DFT results

SrCaBi<sub>6</sub> (P4/mmm), Ge dopant on a Bi site (next to 8 Bi and 4 Sr), 1 out of 24 by TASK (remark: doubtful) → electronic DOS in a window of about ±0.4 eV centered on the Fermi energy 0.452 states/eV per atom
Al$_5$CuPtSr (#44), neutral Al$_{i}$ center, 32-atom cell by optB88-vdW → electronic DOS in a window of about ±0.4 eV centered on the Fermi energy 0.297 states/eV per atom
FePd8Ni2 (C2/m) by HSE → electronic DOS in a window of about ±0.4 eV centered on the Fermi energy 0.389 states/eV per atom, near-E<sub>F</sub> spin polarization -50.09 %, maximum local spin moment 3.830 μ_B
Y5Ag2In (I4/mcm) by GGA-PBEsol → electronic DOS in a window of about ±0.4 eV centered on the Fermi energy 1.232 states/eV per atom
Hf<sub>2</sub>RhAl<sub>3</sub> (R-3m), neutral Rh-on-Hf antisite, calculated in a cell of 24 atoms by r2SCAN+SOC → electronic DOS in a window of about ±0.4 eV centered on the Fermi energy 0.591 states/eV per atom
Ti2IrPtCu2Al2 (P-4m2), Pb substituting for Al, 1 in 8 by GGA-PBEsol → electronic DOS in a window of about ±0.4 eV centered on the Fermi energy 0.496 states/eV per atom
Ta<sub>2</sub>MoAlN<sub>2</sub> (P4/nmm), neutral Mo-on-Ta antisite (site 1 of 2), calculated in a cell of 48 atoms by MS1 → electronic DOS in a window of about ±0.4 eV centered on the Fermi energy 0.311 states/eV per atom
MgLa<sub>2</sub>Al<sub>7</sub> (P-4m2), Ga dopant on an Al site (site 1 of 5), 1 out of 28 by GGA-PBEsol → electronic DOS in a window of about ±0.4 eV centered on the Fermi energy 0.463 states/eV per atom
CoIn<sub>6</sub> (P4/mmm), neutral missing Co atom, calculated in a cell of 28 atoms by HSE → electronic DOS in a window of about ±0.4 eV centered on the Fermi energy 0.461 states/eV per atom
TiRh<sub>2</sub>Si (I4/mmm), neutral Ti-on-Si antisite, calculated in a cell of 32 atoms by HSE → electronic DOS in a window of about ±0.4 eV centered on the Fermi energy 0.267 states/eV per atom
delta-Pd<sub>2</sub>Al<sub>3</sub> (P-3m1), Cd dopant on a Pd site, 1 out of 18 by rev-vdW-DF2 → electronic DOS in a window of about ±0.4 eV centered on the Fermi energy 0.230 states/eV per atom
Nb<sub>3</sub>S<sub>4</sub> (P6<sub>3</sub>/m), C dopant on a S site (4-fold site), doped with 6.25% carbon by HSE12 → electronic DOS in a window of about ±0.4 eV centered on the Fermi energy 0.133 states/eV per atom